Calculated properties

At the r2SCAN, from the optical spectrum level, Ca$_2$In (Pnma) shows a plasma frequency ω$_p$ of the free electrons of 1.99 eV. According to r2SCAN, from the optical spectrum, Ge$_2$Li$_3$MgPt$_2$ (P$\bar{4}$m2) has a plasma frequency ω$_p$ of the free electrons of 6.64 eV. At the r2SCAN+rVV10, from the optical spectrum level, CaN$_3$ScTa (P3m1) shows a plasma frequency ω$_p$ of the free electrons of 4.01 eV. According to PBE, from the optical spectrum, N$_4$Ta$_3$ (Pm$\bar{3}$m) (wavelength: 633, thickness: 20) has a plasma frequency ω$_p$ of the free electrons of 7.54 eV. At the r2SCAN, from the optical spectrum level, SSeTa (P6$_3$mc) (wavelength: 633, thickness: 200) shows a plasma frequency ω$_p$ of the free electrons of 3.21 eV. According to PBEsol, from the optical spectrum, BaBe$_2$PSi (I4mm) (wavelength: 800, thickness: 10) has a plasma frequency ω$_p$ of the free electrons of 3.80 eV. According to r2SCAN, from the optical spectrum, AlC$_2$Hf$_3$ MAX phase has a plasma frequency ω$_p$ of the free electrons of 3.70 eV. At the PBE, from the optical spectrum level, SbTeTh (Immm) (wavelength: 1064, thickness: 10) shows a plasma frequency ω$_p$ of the free electrons of 1.59 eV. According to PBEsol, from the optical spectrum, Mg4Al4Si3 (Immm) (wavelength: 300, thickness: 10) has a plasma frequency ω$_p$ of the free electrons of 7.55 eV. According to PBEsol, from the optical spectrum, LiPt$_2$ (Fd$\bar{3}$m) (wavelength: 633, thickness: 10) has a plasma frequency ω$_p$ of the free electrons of 5.58 eV. At the r2SCAN, from the optical spectrum level, Nd3InC (Pm-3m) shows a plasma frequency ω$_p$ of the free electrons of 1.59 eV. At the r2SCAN, from the optical spectrum level, AuSb$_6$ (R$\bar{3}$) shows a plasma frequency ω$_p$ of the free electrons of 8.52 eV.